Calculated properties

We ran MVS on the (110) surface plane of B4CO4 [I-4] (4.0 Å film) and found that its conduction band minimum below the vacuum level is 3.50 eV.
When P substituting for Te (site 1 of 3) in Mg2CdTe3 [Cc] (1 in 18) is calculated with mBEEF, the calculated widest band gap in the vicinity of the Fermi level is 2.498 eV and the calculated gap between the highest occupied and lowest unoccupied levels is 0.000 eV.
We ran HSE on a neutral P-on-Au antisite in SrAuP [I-4m2] (30-atom cell, from the pure elements) (remark: doubtful: it includes the strain energy of another functional's geometry) and found that its E_f is 0.70 eV.
When the neutral Nb_Pt defect in intermetallic NbMo4Pt2Cu [P-4m2] (32-atom cell, from the pure elements) is calculated with PET-OMat-S (machine-learned potential), the E_f is 1.18 eV.
We ran DFT-LDA on potassium zirconium fluoride (KZrF5) [Immm] (remark: doubtful: it includes the strain energy of another functional's geometry) and found that its E_form is -3.66 eV atom⁻¹.
We ran r²SCAN on titanium vanadium oxide (TiVO4) [P21/m] and found that its volume per atom is 15.7 Å³/atom.
When the (100) surface plane of Cs2IrClBr5 [I4mm] (11.0 Å film) is calculated with HSE, the calculated band gap E_g is 0.94 eV.
We ran r²SCAN on the S_F defect in CsHgFCl2 [P21/m] (1 in 6) and found that its net spin magnetization integrated over the cell is 1 μ_B and its largest atomic spin magnetic moment is 0.545 μ_B.
We ran GGA-PBEsol on the (010) surface plane of calcium lanthanum tantalum oxide (Ca2LaTaO6) [C2/m] (11.7 Å film) and found that its valence band maximum below the vacuum level is 5.44 eV.
We ran GGA-PBEsol on the (11-20) surface of Zr2GaC [R3m] (9.9 Å film) and found that its surface energy is 1.99 J m⁻².
We ran r²SCAN on Ag2ClBr [Fmm2] and found that its volume per atom is 31.4 Å³/atom.
When the (11-20) surface plane of InGa3BP5 [R3m] (3.8 Å film) is calculated with r²SCAN+SOC (remark: doubtful: it includes the strain energy of another functional's geometry), the surface energy is 0.48 J m⁻².
When the (101) surface plane of intermetallic LaCu2Zn4 [I4/mmm] (4.0 Å film) is calculated with HSEsol, the density of states within about 0.2 eV of the Fermi energy is 0.511 states/eV per atom.
When a (001)-oriented film of intermetallic AuAg4 (about 10 Å thick ({100} on the underlying cubic axes), with Li for the outermost Ag) is calculated with HSE12+SOC, the calculated band gap E_g is 0.00 eV.
We ran HSE on the (110) surface of Tl2Pb2Se3 [C2/m] (8.2 Å film) and found that its calculated smallest direct gap is 2.047 eV.
When the (11-20) surface of ScPdSi [P-6m2] (10.6 Å film) is calculated with r²SCAN+SOC (remark: doubtful: the cells may differ in a second way, such as a distortion that only some of them made, so their differences needn't come from the stated change), the density of states within about 0.2 eV of the Fermi energy is 0.430 states/eV per atom.
When the Cu_Co defect (next to 4 Al, 4 Co and 4 Ta) in intermetallic Ta2Co3Al3 [P-4m2] (1 in 12) is calculated with GGA-PBEsol (remark: doubtful), the density of states within about 0.4 eV of the Fermi energy is 0.924 states/eV per atom, the spin polarization near E_F is -0.04 %, the net spin magnetization integrated over the cell is 2.194 μ_B and the largest atomic spin magnetic moment is 0.845 μ_B.
When a (100)-oriented film of intermetallic ZrAu2Al2 (about 8 Å thick, with In for the outermost Al) is calculated with GGA-PBEsol (remark: doubtful: the cells may differ in a second way, such as a distortion that only some of them made, so their differences needn't come from the stated change), the substituent–host nearest-neighbor distance in the film is 2.735 angstrom.
We ran HSE03 on titanium cobalt nickel silicide (Ti2CoNi2Si10) [R-3m] and found that its density of states within about 0.4 eV of the Fermi energy is 0.235 states/eV per atom.
When a neutral Li vacancy (6-fold site) in NaLi4NBr2 [R-3m] (32-atom cell, from the pure elements) is calculated with PET-OMat-S (machine-learned potential), the E_f is 1.17 eV.
When the (001) surface plane of A15 Mo (8.1 Å film) is calculated with DFT-LDA (remark: doubtful), the density of states within about 0.2 eV of the Fermi energy is 0.924 states/eV per atom.
When the (101) surface of CaRhBi2 [P4/nmm] (8.2 Å film) is calculated with HSE, the work function is 4.05 eV.
We ran DFT-LDA on Ge substituting for Al (site 2 of 3) in Al2S3 [R-3] (1 in 16) (remark: doubtful) and found that its calculated widest band gap in the vicinity of the Fermi level is 0.899 eV. In experiments on undoped Al2S3 (P61), the band gap is 4.1 eV.
We ran GGA-PBEsol on Zn substituting for Sn (4-fold site) in La2Pd4Sn3Ge [C222] (1 in 9) and found that its density of states within about 0.4 eV of the Fermi energy is 0.581 states/eV per atom.
When the neutral Vac_Te defect (site 2 of 2) in Co2Te2ClBr [Pmm2] (24-atom cell) is calculated with r²SCAN+rVV10, the spin polarization near E_F is -22.62 %, the net spin magnetization integrated over the cell is 6.699 μ_B and the largest atomic spin magnetic moment is 2.047 μ_B.
We ran vdW-DF3-opt1 on the (100) surface plane of intermetallic Au2SnBi [Pmmn] (11.0 Å film) (remark: doubtful: it includes the strain energy of another functional's geometry) and found that its surface energy is 0.76 J m⁻².
We ran r²SCAN+SOC on MgGa2Al2 [I4/mmm] (remark: doubtful) and found that its density of states within about 0.4 eV of the Fermi energy is 0.252 states/eV per atom.
When the (110) surface plane of Ga2Si2O7 [C2/m] (14.5 Å film) is calculated with HISS, the calculated band gap E_g is 6.15 eV.
When Te-site vanadium in Na2SiTeO6 [R3] (1 in 4) is calculated with HSE (remark: doubtful: two programs disagree under PBEsol), the substitution energy E_sub is -1.84 eV.
We ran HSE on Bi substituting for Si (next to 4 Hf, 4 Nb and 1 Zr) in HfZrNb2Si2 [I4mm] (1 in 10) and found that its substitution energy E_sub is 1.85 eV.
We ran HSE on the S_O defect (site 3 of 4) in lithium yttrium tungsten oxide (LiYW2O8) [P2/c] (6.25% S) and found that its length of lattice vector a is 5.013 angstrom, its unit-cell parameter b is 6.074 angstrom, its unit-cell edge length c is 11.36 angstrom, its d_avg (doped site to nearest atom) is 2.259 angstrom and its change in average atomic volume is 4.799 %.
We ran HSE on the (11-20) surface plane of strontium copper selenide (SrCu2Se2) [P-3m1] (8.2 Å film) and found that its surface energy is 0.40 J m⁻².